Nd6Co6As17 in I-43m
functional: GGA-PBE
lattice constant a: 10.56 Å